Calculated properties

HISS gives the V_Si–P_Si complex in zinc-blende SiGe (an ordered alloy, net spin 2 μB at charge -1 and 1 μB at charge -2) (remark: the same atoms are lower as another defect; the spin is unsure) a generalised configuration coordinate offset ΔQ between the -1 and -2 charge states of 3.53 amu^½ Å and a largest atom displacement on changing charge state, -1/-2 of 0.23 angstrom.
CCSD(T)//ωB97X-D3(BJ) predicts that the gas-phase ion-pair formation e⁻ + Al(CH2SiMe3)Cl2 → AlCl2⁻ + CH2SiMe3⁺ (rearranged) + e⁻ (remark: not checked against measurements) has a thermodynamic threshold energy at 0 K of 7.84 eV.
rev-vdW-DF2 predicts that the transition state for diffusion of F into the Al-terminated θ-CuAl2(001) surface (1.4 F atoms/nm², between its most stable site on the surface and that up to 2.15 Å deep) has a vibrational wavenumber of F in the frozen host (lower of two modes normal to the path) of 153 1/cm and a larger of the two fluorine normal-mode frequencies transverse to the reaction path with the host immobilized of 229 1/cm.
r2SCAN predicts that Y on Al's site next to interstitial N in wurtzite AlN in P63mc (charge -1, atom: Y with 6 N at 2.18 to 2.83 Å, part of the defect) has a net Bader charge on Y in the ground state of 1.93 e.
r2SCAN gives F diffusion in bulk fcc Ir (remark: this method missed its lab check) an overall diffusion activation energy (migration plus any defect formation) of 2.94 eV.
RPBE on rescaled rev-vdW-DF2 geometries predicts that out-diffusion of H toward the Si/Ti-terminated C54 TiSi2(131) surface (axes a < b < c, the most weakly bound atom of an adsorbed layer of 9.5 H atoms/nm² (7 per cell), with the others left on the surface, from its most stable site 2.15 to 4.3 Å deep to that up to 2.15 Å deep) (remark: not checked against measurements) has an Ea (overall, without ZPE) of 0.46 eV.
rev-vdW-DF2 gives In_Ru in Ru(10-11) (site depth 0.3 Å) a signed vertical distance of In above the clean slab's top atoms of 0.44 angstrom, an In offset from the lattice site of 0.75 angstrom, a nearest-neighbor In–Ru distance of 2.68 angstrom, a Bader charge of the indium atom of 0.39 e and a maximum host-atom displacement Δr_max of 0.11 angstrom.
G0W0@ωB97X-D3(BJ)//ωB97X-D3(BJ) predicts that gaseous ZnMe(vinyl) (name: methyl(vinyl)zinc) (remark: not checked against measurements) has a binding energy of the occupied level numbered 2 from the HOMO, degenerate sets counted once of 10.0 eV, a binding energy of the occupied level numbered 3 from the HOMO, degenerate sets counted once of 11.3 eV, a binding energy of the occupied level numbered 4 from the HOMO, degenerate sets counted once of 13.5 eV, a binding energy of the occupied level numbered 5 from the HOMO, degenerate sets counted once of 13.7 eV, a binding energy of the occupied level numbered 6 from the HOMO, degenerate sets counted once of 15.2 eV and a binding energy of the occupied level numbered 7 from the HOMO, degenerate sets counted once of 16.7 eV.
HSE06 on r2SCAN geometries gives a Zn atom (neighbours O at 1.92, 2.00 and 2.01 Å; nearest metal Ga at 2.89 Å; 1.97 Å from the defect) at an O vacancy holding one H (charge 0; as H on metal; the missing O was bonded to 1 Ga and 2 Zn; nearest metals Zn at 1.8 Å, Ga at 1.9 Å, Zn at 2.0 Å, Zn at 2.7 Å and Zn at 3.3 Å) in amorphous InGaZnO4 (remark: not checked against measurements; a learned potential made the glass; it may ionize in a larger cell; the isotropic part lacks core polarization; this form is never the stable one in HSE06) an isotropic HFCC of ⁶⁷Zn of 72.3 MHz, a ⁶⁷Zn hyperfine tensor eigenvalue closest to zero of 65.2 MHz, an intermediate-magnitude ⁶⁷Zn A-tensor principal component of 66.9 MHz and a largest-magnitude ⁶⁷Zn A-tensor principal component of 84.8 MHz.
optB88-vdW on rev-vdW-DF2 geometries gives an ordered monolayer of the carboxylic acid C13H26O2 (R-COOH → RCOO* + ½ H2, R = dodecyl) on bare CoSi2(111), ending in a Si-Co-Si trilayer (5.47 molecules per nm², 2 per cell) (remark: this kind of calculation missed its lab check; such changes were mostly too negative; noisy by about 0.05 eV; includes a rearrangement of the surface) a ΔWF upon coating of -1.90 eV.
r2SCAN gives a vacancy of Ge next to interstitial H in diamond-cubic Ge in Fd-3m (in its lowest form at each charge) a lowest eigenvalue of the elastic dipole tensor in charge state 0 (positive for lattice expansion) of -12.3 eV, an intermediate principal elastic dipole component, charge 0 (sign convention: positive = expansive) of -3.6 eV and a largest eigenvalue of the defect force-dipole tensor at charge 0 (positive when the defect expands the lattice) of 3.4 eV.
PBEsol gives the band of the bend of NH bonded to two Si (the higher in wavenumber of 2 such; one mode per cell) at the reacting site before the step O-H* + SiMe3(NMe2) → O-SiMe3* + HNMe2 on β-Si3N4(0001) with surface densities of 6.0 nm⁻² for OH and 6.0 nm⁻² for NH (1.5 nm² cell) (remark: not checked against measurements; rough, from few k-points) an IR band intensity per simulation cell (sum over both field directions parallel to the surface) of 180 km/mol.
rev-vdW-DF2 gives an adlayer of atomic Al on Al/Cu-terminated η2-CuAl(001) (axes b < c < a) (1.23 nm² cell) a work function at a coverage of 6.5 per nm² of 4.21 eV, an average Bader charge per adsorbate at a coverage of 6.5 nm⁻² of 0.24 e, a work function at a coverage of 8.1 per nm² of 4.19 eV, an average Bader charge per adsorbate at a coverage of 8.1 nm⁻² of 0.24 e, a work function at a coverage of 10.6 per nm² of 4.23 eV and an average Bader charge per adsorbate at a coverage of 10.6 nm⁻² of 0.18 e.
RPBE on r2SCAN geometries gives Si migration by the vacancy mechanism in HfC in Fm-3m (on Hf's site, paired with a vacancy of Hf, rich limits set by the pure elements or spontaneous vacancies, ignoring other compounds) (remark: the same calculation in r2SCAN missed its lab check; a lower path may be missing; diffusion in real samples may be far faster) a Hf-rich activation energy for diffusion via equilibrium vacancies of 9.51 eV and a C-rich activation energy for diffusion via equilibrium vacancies of 8.38 eV.
r2SCAN + Landauer transport predicts that the fcc Rh(111)/N-terminated NaCl-type TaN(111) (7 atomic layers)/fcc Rh(111) stack (listed from the bottom up, matched at 4:3:4 surface cells, strained by up to 0.1%, each crystal's close-packed rows turned from the last one's by 30° then 30°, the two leads aligned) (remark: this method missed its lab check on sharp joins of pure metals; an idealized interface; sensitive to the Fermi level; a layer is distorted or partly rebuilt; it has moments that may be an artifact) has a resistance–area product (RA) of 17.6 fΩ m², an average probability of electron reflection of 97.5 % and a Landauer conductance per unit area of 0.05530 ×10¹⁵ S/m².
r2SCAN gives the O_i–Ti_In complex in bixbyite indium oxide in Ia-3 (charge -1, C1 symmetry, local vibrational mode: the 2nd highest of 4, mostly of atoms other than the defect's O) (remark: its lab check passed, but had no case like this) a harm. freq. of 710 1/cm and a harmonic vibrational frequency with ¹⁸O substituted for ¹⁶O at the defect O atom of 708 1/cm.